First-principles data

Al2O3(0001) (α phase, clean surface), surface Al atom (bonded to 3 O, and to F of the adsorbate; 0.3 Å above the adsorbate-free surface's top heavy atom) beside intact adsorbed WF6, adsorbed at an areal density of 0.73/nm² by PBEsol ΔSCF on r2SCAN+rVV10 geometries (remark: its lab check passed, but had no case like this; partly dissociated, with a bond stretched by over 18%; at best metastable, as a reacted form is lower; a bond of the surface opens) → core-level Al 2p3/2 binding-energy shift (relative to the substrate's own line) 0.22 eV